First-principles data

When NbMoTi2O8 in C222 is calculated with PET-OMat-S (machine-learned potential), the V/N is 13 Å³/atom. When Sc2W2BC2 in P1 (under biaxial strain of +0.8% in the (001) plane) is calculated with SevenNet-l3i5 (machine-learned potential), the ΔE vs. the undeformed cell is 1.710 meV atom⁻¹ and the average of the two in-plane principal stresses (tension taken as positive) is 2.508 GPa.